First-principles data

reaction Co(Me-amd)2* → Co(CH3NC(CH3)NCH2)(Me-amd)* + H* on Co/Si-terminated CoSi(100) precovered with 2.6 Me-amd per nm², 1.56 nm² cell, Me-amd: N,N'-dimethylacetamidinate by rev-vdW-DF2 (remark: this method missed its lab check on clean surfaces' barriers; the surface itself rearranges; the layer rearranges into a higher form than its reference, and a lower one may exist; any barrier to entering the layer is left out) → energy of the transition state relative to the gas-phase reactant -0.44 eV
amorphous In-Ga-Zn oxide (In:Ga:Zn = 1:4:1), O atom (bonded to 1 In and 2 Ga at 1.85 to 2.04 Å), defect-free, quenched sample 3 by HSE06 on r2SCAN geometries (remark: such values missed their lab check; a learned potential made the glass) → quadrupole coupling C_Q of ¹⁷O 5.89 MHz
HfSiO4 (I4_1/amd, tetragonal), B at the Si position next to N at the O position, charge -1, spin 1/2, about Cs symmetry, nucleus: Hf with 7 O at 2.12 to 2.30 Å and 1 N at 2.18 Å, 2.18 Å from the atom with the most spin by r2SCAN on HSE06 geometries → net spin on the atom (in its Voronoi cell) 0.002 electrons
(Sr, Ta) co-doped rutile TiO2 with 1 Sr and 2 Ta on Ti sites in 16 formula units, lowest arrangement found, stress-free, space group P1 by DD-PBE0 on r2SCAN+rVV10 geometries (remark: not checked against measurements; the rutile cell can't hold a distortion that may lower it) → calculated band gap 3.2 eV
4H-SiC (P6_3mc, hexagonal), La at the C position, 4H polytype, hexagonal (h) C site, charge +3, La relaxed off the site by HSE06 (partly with r2SCAN force constants) + T-matrix (remark: not checked against measurements; the defect's scattering is probably a little low; a charged defect's resonance can depend on the cell's size; from a small supercell, whose images affect the defect strongly) → lowest resonant phonon-scattering frequency (sharp or broad, from the scattering phase shifts) 2.9 THz
alpha-Al2O3 (R-3c, rhombohedral), Re at the Al position, net spin 1 μB at charge -1 and 0 μB at charge -2 by DD-r2SCAN (remark: such values missed their lab check) → vertical emission energy if radiative (electron capture at charge -1) 0.61 eV, vertical photoionization energy (electron release from charge -2) 3.07 eV, vertical emission energy if radiative (hole capture at charge -2) 7.07 eV, vertical photoionization energy (hole release from charge -1) 9.54 eV
AlN, Y at the Al position next to a vacant Al site, charge -2, spin 1/2, about Cs symmetry, nucleus: N with 3 Al at 1.80 to 1.82 Å, 3.44 Å from the atom with the most spin, mean of 2 alike by r2SCAN on HSE06 geometries (remark: in a test radical the isotropic part was over 25% off the all-electron value) → isotropic ¹⁴N hyperfine coupling a 2.20 MHz, axial ¹⁴N hyperfine coupling b (A∥ = a + 2b) 1.22 MHz
single W atom inserted into an amorphous SiN:H network with 20 at.% H, charge +4, Fermi level at mid-gap, mean over cells' lowest sites by HSE06 on r2SCAN geometries (remark: not checked against measurements; the glass is a bond-switching model; the guest binds to a flaw of the glass in some cells) → solution energy (against a free W atom) 0.40 eV
InGaZnO4 (P2/m, monoclinic), Hf at the In position next to a vacant Ga site, with its cations ordered, on the In site with 6 O neighbours at a mean 2.19 Å, net spin 1 μB at charge -1 and 0 μB at charge -2 by r²SCAN (remark: this method missed its lab check) → transition level above valence band (-1/-2) 0.68 eV, transition level below conduction band (-1/-2) 1.11 eV
gas-phase protolysis Ir(acac)(CO)2 + CH3CH(CH3)OH → Ir(CH3CH(CH3)O)(CO)2 + Hacac, Hacac: acetylacetone (enol), acac: acetylacetonate by collision-limit rate theory on ωB97M-V//ωB97X-D3(BJ) (remark: this method missed its lab check on rates; no saddle was found, and the real rate may be far lower) → log10 of an upper bound on the reaction probability per collision (100 °C, high-pressure limit) -18.4, log10 of an upper bound on the reaction probability per collision (200 °C, high-pressure limit) -14.2, log10 of an upper bound on the reaction probability per collision (300 °C, high-pressure limit) -11.5, log10 of an upper bound on the reaction probability per collision (400 °C, high-pressure limit) -9.6
surface reaction CH3NC(CH3)NCH2(a) → CH3NC(CH3)N(a) + CH2(a) on (Sc,Si)-terminated ScSi(010) in the c < a < b axis convention by optB88-vdW//rev-vdW-DF2 (remark: the same calculation in rev-vdW-DF2 missed its lab check) → activation barrier from the adsorbed reactant 1.22 eV, energy of the transition state relative to the gas-phase reactant -2.22 eV
amorphous In-Ga-Zn oxide (In:Ga:Zn = 2:3:1), Ga atom (bonded to 5 O; 2.50 Å from the defect) at interstitial H (charge +1; as a hydroxyl; nearest metals Ga at 2.4 Å, Ga at 2.5 Å, Ga at 2.6 Å, In at 2.8 Å and Zn at 2.8 Å) by HSE06 on r2SCAN geometries (remark: such values missed their lab check; a learned potential made the glass) → quadrupole coupling C_Q of ⁷¹Ga 21.7 MHz
*CH3CO → *CH2CO + *H over Pt(111) by harmonic transition-state theory on r2SCAN+rVV10//rev-vdW-DF2 (remark: the same calculation in rev-vdW-DF2 missed its lab check on barriers) → log10 of the forward rate constant in s⁻¹ (200 °C) 3.8, log10 of the forward rate constant in s⁻¹ (300 °C) 5.4, log10 of the forward rate constant in s⁻¹ (400 °C) 6.6, log10 of the backward rate constant in s⁻¹ (300 °C, per site at unit coverages) 4.1
surface step N2H4* + O* → NH2NH* + OH* on an Ru(0001) slab carrying 5.9 preadsorbed O atoms per nm², 1.02 nm² cell by r2SCAN+rVV10//rev-vdW-DF2 (remark: not checked against measurements) → reaction energy (each species adsorbed separately) -0.16 eV
antiparallel bilayer of GaSe-type InS on SnSe2 in AbC CbbC stacking, sites lettered from the bottom, anions in capitals, strained to a common lattice by HSE06-D3(BJ) on r2SCAN+rVV10 geometries (remark: not checked against measurements; sensitive to the layer spacing, which this method didn't relax) → energy relative to AbC AccA stacking 120.92 meV per unit cell
H2O on the (321) surface of molybdenum precovered with 2.7 CH2CHCH2 species per nm², 1.11 nm² cell by r2SCAN+rVV10//rev-vdW-DF2 (remark: the same calculation in rev-vdW-DF2 missed its lab check on clean surfaces; the layer rearranges into a higher form than its reference, and a lower one may exist) → adsorption energy (negative if bound) -0.56 eV, change in adsorption energy from the clean surface (positive if weaker) 0.42 eV